Simulation summary

Within transition-state theory on rev-vdW-DF2//r2SCAN+rVV10, butanethiol adsorbed on Si(100)-(2×1), with one H on each dimer atom (1.18 nm² cell, gas at 10 Pa) (remark: not checked against measurements) is found to have a log10 of the equilibrium fractional coverage by the intact molecule, ignoring reactions (250 °C) of -9.6.
the gas-phase DEA reaction CH2Cl + e⁻ → CHCl + H⁻ was studied in r2SCAN-D4//ωB97X-D3(BJ) (remark: not checked against measurements; a ground state's spin is unsure), where its thermochemical threshold energy at 0 K equals 3.73 eV.
Nitrogen on the oxygen site in quartz (SiO2) in P3221 (charge +1, spin 1, about C1 symmetry, nucleus: Si with 3 O at 1.58 to 1.59 Å and 1 N at 1.80 Å, 1.8 Å from the atom with the most spin) was studied in PBEsol on HSE06 geometries (remark: HSE06, which gave the structure, may spread the hole too far; the isotropic part lacks core polarization), where its isotropic ²⁹Si hyperfine coupling a equals 21.3 MHz and its axial ²⁹Si hyperfine coupling b (A∥ = a + 2b) equals -0.70 MHz.
6.25 cat.% Al + 6.25 cat.% Y co-doped tetragonal Hf0.5Zr0.5O2 (P42/nmc) with compensating O vacancies on 3.12% of O sites (stress-free, one quasi-random Hf14Zr14Al2Y2O62 cell) was studied in DFT-HSE06 (remark: the same calculation in r2SCAN+rVV10 missed its lab check; the tetragonal cell is distorted, and is tetragonal only on average), where its mean static permittivity (at fixed strain) equals 26.9, its lowest principal static permittivity (at fixed strain) equals 23.2, its middle principal static permittivity (at fixed strain) equals 26.8 and its highest principal static permittivity (at fixed strain) equals 30.7.
Within rev-vdW-DF2 on r2SCAN+rVV10 geometries, the reaction Si-C + H2 → Si-H + H-C of one molecule with one Si-C bond in non-crystalline SiCN hydrogenated to 39 at.% H (cell formula Si36N22C28H54) (at one 1.95 Å bond picked for a low transition state, with the attacked Si bonded to 2 N and 2 C, and the leaving C to 1 H and 3 Si at angles of 85°, 108° and 122° to the bond) (remark: barely checked against measurements; the glass is a bond-switching model; probably about 0.2 eV too low, to judge by coupled cluster on molecules) is found to have a transition-state energy (relative to the free gas and the empty glass) of 1.78 eV and an activation barrier (from the molecule's lowest state beside the bond) of 1.93 eV.
Within DFT-HSE06, a chromium interstitial in wurtzite AlN (in the lowest form on its migration path) (remark: a rival form or path lies close; the supercell may bias an open shell's anisotropy; not checked against measurements) is found to have a lowest principal value of the elastic dipole (positive if it expands the crystal) (charge +3, Fermi level at the valence band top) of 5.4 eV, a middle principal value of the elastic dipole (positive if it expands the crystal) (charge +3, Fermi level at the valence band top) of 6.7 eV and a highest principal value of the elastic dipole (positive if it expands the crystal) (charge +3, Fermi level at the valence band top) of 25.4 eV.
Within DFT-HSE06, interstitial H near the interface of HfO2/SiO2 on Si0.75Ge0.25(001) strained to Si (0.4 Å into the Si0.75Ge0.25 from interface 4, the lower (001) face of Si0.75Ge0.25 against SiO2, bonded to 2 Si at charge +1, bonded to 1 Si at charge -1) (remark: one site in one model; a metastable level; this method missed its lab check; includes rebonding) is found to have a vertical level above valence band of Si0.75Ge0.25 (charge 0 to -1) of 1.14 eV, a relaxation energy after the vertical transition (charge 0 to -1) of 0.99 eV and a mass-weighted displacement ΔQ between the charge states (0/-1) of 7.5 amu^½ Å.
Within HSE06 (relaxed in HSE06), H interstitial in amorphous In-Zn-O (In:Zn = 1:5) (remark: a learned potential made the glass; not checked against measurements; in r2SCAN it would probably ionise first at some sites; a larger cell would probably lower r2SCAN's barrier at some sites) is found to have a standard deviation over sites of the lowest single-hop barrier (charge -1, H moves among the metals) of 0.39 eV.
Within DLPNO-CCSD(T)/CBS//B3LYP-D4 plus ωB97M-V/SMD solvation with no outer waters and a literature proton hydration energy, the reaction [WO2Cl(OH)(H2O)2] + Cl⁻ + H⁺ ⇌ [WO2Cl2(H2O)2] + H2O in aqueous solution (remark: not checked against measurements, and ωB97M-V/SMD's mean absolute error on binding constants is 8.1 log units) is found to have a log10 of the equilibrium constant at 25 °C of 4.9.
an isolated pair of neutral H and Ne atoms (lowest electronic state found, relative to the separate atoms) was studied in scalar-relativistic CCSD(T) (remark: not checked against measurements), where its interaction energy (1.2 Å apart) equals 2.041 eV, its interaction energy (1.3 Å apart) equals 1.520 eV, its interaction energy (1.4 Å apart) equals 1.124 eV, its interaction energy (1.5 Å apart) equals 0.825 eV, its interaction energy (1.6 Å apart) equals 0.602 eV and its interaction energy (1.8 Å apart) equals 0.314 eV.
the aqueous cleavage of the Ge-Si bond of GeH2(SiH3)-SiH3 (a cluster model of SiGe) by NH3 (3 further explicit waters, etchant at 1 mol/L, direct path with no adduct) was studied in ωB97M-V/C-PCM//B3LYP-D4 (remark: this method missed its lab check; ωB97M-V's barriers for Ge and SiGe are far above those from measured etch rates), where its Gibbs energy barrier at 25 °C (largest rise from the reactants or any minimum reached first) equals 183.1 kJ/mol and its log10 of the Eyring rate per bond in s⁻¹ (25 °C, 1 mol/L of etchant) equals -19.3.
oxygen vacancy (V_O) in a-InGaZnO4 (168-atom sample no. 4, Fermi level at the conduction band minimum, against ½O2) was studied in HSE06 (relaxed in HSE06) (remark: a learned potential made the glass; not checked against measurements), where its formation energy at the most stable site (charge +2) equals 2.33 eV and its formation energy at the most stable site (charge 0) equals 2.74 eV.
Within RPBE//rev-vdW-DF2, Mo(N(CH3)2)2 adsorbed on Si-terminated tetragonal MoSi2(112) precovered with 14.5 Si per nm² (1.65 nm² cell) (remark: the same calculation in rev-vdW-DF2 missed its lab check on clean surfaces; the surface itself rearranges; the search may have missed a lower arrangement of the layer) is found to have a formation energy (against Mo(s), CH4(g), NH3(g) and H2(g)) of 4.88 eV.
zinc blende Al0.75Sc0.25N with Zn on 18.8% of the cation sites and compensating vacancies on 6.25% of the N sites (stress-free, one quasi-random Al27Sc12Zn9N45 cell) was studied in HSE06 on r2SCAN+rVV10 geometries (remark: this method missed its lab check), where its computed band gap (counting any defect levels) equals 1.82 eV.
*CHC → *CH + *C on δ-Ni2Si(100) (Ni-terminated, cell axes b < a < c) was studied in RPBE//rev-vdW-DF2 (remark: not checked against measurements), where its reaction energy (each species adsorbed separately) equals 1.00 eV.
Within HSE06 (relaxed in HSE06), (O2)_i in amorphous In–Ga–Zn–O (In:Ga:Zn = 10:1:1) (at a site beside a void where it rests at charge 0 as a triplet O2 molecule, with O bonded to In at 2.64 Å, and O bonded to no metal, Fermi level at the conduction band minimum, against O2 gas) (remark: a learned potential made the glass; not checked against measurements, and a related check on crystals missed; without dispersion; one site in one model) is found to have a formation energy (charge 0) of 1.43 eV and a formation energy (charge -1) of 0.93 eV.